Formula, System, Theory, Remark, Result
gaseous Mo(PMe3)2⁻, "sextet, anion of: bis(trimethylphosphine)molybdenum", B2GP-PLYP-D3(BJ)//ωB97X-D3(BJ), a ground state's spin is unsure; more diffuse functions might bind the anion more; the ion is at best metastable, electronic energy difference E(quartet) − E(sextet) -0.08 eV
Ti-for-Zr substitution in a metal-insulator-metal structure of orthorhombic Hf0.5Zr0.5O2 with TiN(111) contacts, "2.8 Å from the electrode's outer plane at interface 1, at a site bonded to 6 O, 6.3×10¹³ per cm²", PBEsol, one site in one model; includes another atom's leaving its site; the oxide holds a little charge at the Fermi level; only its sign was checked against measurements, "change in electron barrier height, ΔΦB,n (positive = higher EWF) 0.04 eV"
a free-standing (100) film of 8 cation layers cut from rock salt (Fm-3m) MgO, "2×2 cell, with 2 H2O taken up on each face per 35 Å² cell", r²SCAN+rVV10, the same calculation in HSE06 missed its lab check; sensitive to the arrangement of H; the k-mesh can miss a band edge, IE from the bulk valence band edge (two-face mean) 5.64 eV
clean Mo(110) surface, "Cl atom (bonded to Hf, and to 2 Mo of the surface) of intact adsorbed HfCl4, coverage 0.89 per nm²", PBEsol ΔSCF on r²SCAN+rVV10 geometries, not checked against measurements, "BE(Cl 2p3/2) + Φ(adsorbate-free surface) − BE(Cl 2p3/2, Cl bonded to Hf in HfCl4 gas) -1.83 eV"
β-Ga2O3, "Vac_O-Vac_O associate, on the O site with 3 Ga neighbours at a mean 1.91 Å and the O site with 4 Ga neighbours at a mean 2.01 Å, net spin 1 μB at charge +3 and 0 μB at charge +2, in a metastable form at charge +2", r²SCAN + one-dimensional multiphonon theory with HSE06 coupling, "one charge is never the lowest (negative U); the pair isn't bound at some charges; other routes probably dominate; such values missed their lab check badly, and real capture can be far faster", "direct multiphonon electron capture cross-section at 300 K, charge state +3 2.9e-15 cm²"
AlCl3 adsorbed on single-layer WS2 without a substrate, "coverage 0.72 per nm², intact", RPBE-D3//r²SCAN+rVV10, "not checked against measurements; counts from the monomer, though the vapour can be largely dimers", "E_slab+ads − E_slab − E_ads,free -0.80 eV"
H interstitial in amorphous In-Ga-O (In:Ga = 1:2), "180-atom sample no. 1, Fermi level at the conduction band minimum, against ½H2", HSE06, a learned potential made the glass; not checked against measurements; includes a lasting rearrangement of the glass, "E_form at the most stable site (OH beside 2 trapped e⁻, q = -1) -0.22 eV"
"breaking of the Si-O bond in a cluster model of SiO2, Si(OH)3-OSi(OH)3, on reaction with NH3 in the aqueous phase", "3 further explicit waters, etchant at 1 mol/L, associative path", ωB97M-V/SMD//B3LYP-D4, this method missed its lab check, "relative electronic energy of the pre-reactive complex (separated reactants set to zero) -73.5 kJ/mol; ΔE‡_el (separated reactants → TS1, Si-N bond formation) -39.6 kJ/mol; ΔEel(separated reactants → intermediate adduct) -61.7 kJ/mol; electronic energy of the silicon–oxygen bond cleavage transition state (TS2) referenced to the infinitely separated reactants 15.1 kJ/mol; relative electronic energy of the product complex (separated reactants set to zero) -49.5 kJ/mol"
the reaction SiH3* → SiH2* + H* on W(110), -, RPBE//rev-vdW-DF2, -, activation energy from the adsorbed reactant 0.04 eV
Si vacancy near the pseudomorphic Si0.75Ge0.25/Si(001) interface, "4.8 Å into the Si0.75Ge0.25 from interface 1, at a site bonded to 4 Si", HSE06, one site in one model, total spin magnetic moment (q = 0) 0.00 μ_B; shortest Si–Si internuclear distance across the vacancy with defect charge q = 0 2.85 Å
gas-phase reaction GeCl4(NMe3) → GeCl4 + NMe3, -, PBE0-D3(BJ), not checked against measurements, bond dissociation enthalpy at 298 K 21.9 kJ/mol; ΔS_rxn at 298 K and 1 bar 169 J/(mol K)
interstitial H near the Al2O3/GaN(0001) interface, "5.1 Å into the GaN from interface 2, the N face, (000-1), of GaN against Al2O3, bonded to 1 N at charge +1, bonded to 3 Ga at charge -1", HSE06, one site in one model; one charge is only metastable; this method missed its lab check, (+1/0) charge transition level above the VBM of GaN 3.95 eV; (+1/0) charge transition level below the CBM of GaN -0.74 eV; +1/0 CTL referenced to the VBM of amorphous Al2O3 5.44 eV; trap level (+1/0) below EC of a-Al2O3 0.00 eV
the gas-phase dissociation BCl2(SMe) → BCl(SMe) + Cl, -, B2GP-PLYP-D3(BJ)//ωB97X-D3(BJ), not checked against measurements, "bond strength (BDE, 0 K) 4.99 eV"
initially clean Ge(100)-p(2×2) with buckled dimers after adsorption of 9.4 F atoms per nm², "removal of one surface atom as GeF(g), 1.28 nm² cell", HSE06//r²SCAN+rVV10, "not checked against measurements; a rebuilt layer, which a real surface needn't reach; an upper bound", "ΔE_removal at the most favorable site found, with any ligands drawn from the surface 4.22 eV"
amorphous Al2O3 surface with an OH density of 7.2 nm⁻², "reaction O-H* + Mo(NMe2)4 → O-Mo(NMe2)3* + HNMe2 (Mo(NMe2)4 = tetrakis(dimethylamido)molybdenum), 1.11 nm² cell", r²SCAN+rVV10, a structure isn't fully relaxed; one patch of a glass that a learned potential made; the slab has a lower form, "dTS(H–N) of the bond formed in the reaction 1.21 Å; dTS(Mo–O) of the bond formed in the reaction 2.44 Å; O–H separation at the saddle point for the bond that breaks 1.26 Å; Mo–N separation at the saddle point for the bond that breaks 2.14 Å; lower bound on the saddle-point imaginary frequency 912 cm-1; ZPE correction to the transition-state energy, relative to the separated reactants 0.00 eV"
gas-phase ion-pair formation e⁻ + SiMe3(vinyl) → SiMe2(vinyl)⁺ + CH3⁻ + e⁻, -, ωB97M-V//ωB97X-D3(BJ), not checked against measurements, thermochemical threshold at 0 K 9.88 eV